r2SCAN+rVV10 predicts that YBiFeMoO7 in Cc has a net magnetic moment of 0.00 μB/atom.
r2SCAN predicts that MnPt₂B in #160 has a largest atomic moment of 4.12 μB, a magnetisation of 0.00 T, a size of the spin polarisation at Fermi level of 0.00 % and a lead of parallel spins over the best other order of -41 meV per magnetic atom.
r2SCAN gives TiW2Mn4B4 in I4/mmm a density of 9.88 g/cm³, a cohesive energy of 5.62 eV/atom and a states at Fermi level of 0.548 per eV per atom.
the RPA on the volume (on r2SCAN's orbitals) gives In₁₁Sn in #191 a volume by the RPA of 26.16 Å³ per atom.
r2SCAN with spin-orbit coupling gives hexagonal GST in #164 an inversion energy by r2SCAN (negative if inverted) of 0.10 eV.
r2SCAN+rVV10 gives Cu₂CSe₃ in #5 a density of 5.45 g/cm³, an energy above competing phases of 93 meV/atom, a cohesive energy of 4.06 eV/atom and a states at Fermi level of 0.34 per eV per atom.
r2SCAN predicts that NaFeCr₄S₈ in #216 has a net magnetic moment of 0.50 μB/atom.
r2SCAN+U predicts that La2TbTiO6 in Cmc21 has a volume of 15.3 Å³/atom.
r2SCAN predicts that copper zirconate in #14 has a largest atomic moment of 0.59 μB, a magnetisation of 0.00 T and a lead of parallel spins over the best other order of -84 meV per magnetic atom.
r2SCAN predicts that Ni₄Pd₁₃Sn₃ in #25 has a bulk modulus of 175 GPa.
r2SCAN predicts that GeSi₂O₂ in #17 has a density of 3.23 g/cm³, an energy above competing phases of 59 meV/atom and a cohesive energy of 5.53 eV/atom.
r2SCAN+rVV10 gives CoAu₂Mo₂Te₅ in #166 a formation energy of -0.08 eV/atom.
r2SCAN gives TiGe₅ in #51 a net magnetic moment of 0.00 μB/atom.
r2SCAN+U predicts that Fe3TiO6 in Pna21 has a formation energy of -2.12 eV/atom.
HSE06 gives Ba₆CeO₈ in #225 a computed least direct gap of 4.20 eV, a density of 5.62 g/cm³ and an energy above competing phases of 10 meV/atom.
r2SCANh predicts that Ti2RuO6 in Pmn21 has a computed band gap of 1.24 eV.